Computed values

transition-state theory on rev-vdW-DF2//r2SCAN+rVV10 (no better than guessing on published processes) run on bare Ru(0001) versus amorphous Si3N4 with 4.3 F and 4.3 NH per nm², initial uptake of tricarbonyl(trimethylenemethane)ruthenium with no inhibitor, at 10 Pa precursor (remark: this method missed its lab check on sticking probabilities; first steps on ideal surfaces, not a film's selectivity; one patch of a glass that a learned potential made; the limits are for a further step that takes 1 s or no time; the slab has a lower form; this approach missed its lab check on selectivity; uptake on Ru(0001) may be too high; uptake on fluorinated Si3N4 may be too low) finished: lower limit of log10 of the uptake rate on Ru(0001) over that on fluorinated Si3N4 (250 °C) = 13.3, lower limit of log10 of the uptake rate on Ru(0001) over that on fluorinated Si3N4 (350 °C) = 11.9, upper limit of log10 of the uptake rate on Ru(0001) over that on fluorinated Si3N4 (250 °C) = 16.2, upper limit of log10 of the uptake rate on Ru(0001) over that on fluorinated Si3N4 (350 °C) = 15.1